DFT results

HISS predicts that a Mg-on-Al substitution in theta-Al₂O₃ (6-fold O-coordinated Al site, mean distance 1.93 Å, total magnetic moment 2 μB for q = +1 and 1 μB for q = 0) (remark: from an extrapolated curve; such values missed their lab check) has a reorganisation energy λ for q = +1, starting at the q = 0 equilibrium geometry of 1.45 eV and a Huang-Rhys parameter for charge state +1, from the relaxed geometry of charge state 0 of 23.

HISS gives Co on Si's site in 3C-SiC in F-43m (net spin 1 μB at charge 0 and 2 μB at charge -1, in a metastable form at charge -1) (remark: such values missed their lab check) a reorganisation energy λ for q = 0, starting at the q = -1 equilibrium geometry of 0.33 eV, a Huang-Rhys parameter for charge state 0, from the relaxed geometry of charge state -1 of 5.1, an effective vibrational quantum ħΩ at charge 0 along the generalized coordinate Q between charge states 0 and -1 of 56 meV, a reorganisation energy λ for q = -1, starting at the q = 0 equilibrium geometry of 0.35 eV, a Huang-Rhys parameter for charge state -1, from the relaxed geometry of charge state 0 of 5.2 and an effective vibrational quantum ħΩ at charge -1 along the generalized coordinate Q between charge states 0 and -1 of 60 meV.

r²SCAN predicts that Si on Hf's site next to a vacancy of O in HfZrO4 in Pc (on the O site with 2 Hf + 1 Zr neighbours at a mean 2.11 Å, net spin 1 μB at charge +1 and 0 μB at charge 0, in a metastable form at charge +1) (remark: it has rearranged away from the named sites; one charge is never the lowest (negative U); such values missed their lab check) has a reorganisation energy λ for q = +1, starting at the q = 0 equilibrium geometry of 1.31 eV, a Huang-Rhys parameter for charge state +1, from the relaxed geometry of charge state 0 of 41, an effective vibrational quantum ħΩ at charge +1 along the generalized coordinate Q between charge states +1 and 0 of 27 meV, a reorganisation energy λ for q = 0, starting at the q = +1 equilibrium geometry of 1.41 eV, a Huang-Rhys parameter for charge state 0, from the relaxed geometry of charge state +1 of 38 and an effective vibrational quantum ħΩ at charge 0 along the generalized coordinate Q between charge states +1 and 0 of 32 meV.

r²SCAN gives the complex formed by a Nb-on-Hf substitution and a H interstitial defect in monoclinic HfO₂ in P2₁/c, no. 14 (μ_tot(q = +1) = 1 μB, μ_tot(q = 0) = 0 μB, q = +1 in a metastable atomic configuration) (remark: a lower electronic state was found; such values missed their lab check) a reorganisation energy λ for q = +1, starting at the q = 0 equilibrium geometry of 2.37 eV and a reorganisation energy λ for q = 0, starting at the q = +1 equilibrium geometry of 2.45 eV.

HISS predicts that N on Si's site next to S on Si's site in diamond cubic Si in Fd-3m (net spin 0 μB at charge +1 and 1 μB at charge 0) (remark: depends on the cell's size; such values missed their lab check) has a reorganisation energy λ for q = +1, starting at the q = 0 equilibrium geometry of 0.02 eV, a Huang-Rhys parameter for charge state +1, from the relaxed geometry of charge state 0 of 0.62, an effective vibrational quantum ħΩ at charge +1 along the generalized coordinate Q between charge states +1 and 0 of 30 meV, a reorganisation energy λ for q = 0, starting at the q = +1 equilibrium geometry of 0.02 eV, a Huang-Rhys parameter for charge state 0, from the relaxed geometry of charge state +1 of 0.59 and an effective vibrational quantum ħΩ at charge 0 along the generalized coordinate Q between charge states +1 and 0 of 28 meV.

DD-r2SCAN predicts that P on N's site next to interstitial H in wurtzite GaN in P63mc (net spin 1 μB at charge 0 and 0 μB at charge -1, in a metastable form at charge -1) (remark: one charge is never the lowest (negative U); such values missed their lab check) has a reorganisation energy λ for q = 0, starting at the q = -1 equilibrium geometry of 1.06 eV, a Huang-Rhys parameter for charge state 0, from the relaxed geometry of charge state -1 of 24, an effective vibrational quantum ħΩ at charge 0 along the generalized coordinate Q between charge states 0 and -1 of 41 meV, a reorganisation energy λ for q = -1, starting at the q = 0 equilibrium geometry of 1.41 eV, a Huang-Rhys parameter for charge state -1, from the relaxed geometry of charge state 0 of 26 and an effective vibrational quantum ħΩ at charge -1 along the generalized coordinate Q between charge states 0 and -1 of 53 meV.

DD-r2SCAN predicts that a vacancy of Si next to interstitial H in alpha-quartz SiO2 in P3221 (net spin 0 μB at charge -1 and 1 μB at charge -2) (remark: a lower electronic state was found; one charge is never the lowest (negative U); such values missed their lab check) has a reorganisation energy λ for q = -1, starting at the q = -2 equilibrium geometry of 3.94 eV and a reorganisation energy λ for q = -2, starting at the q = -1 equilibrium geometry of 5.45 eV.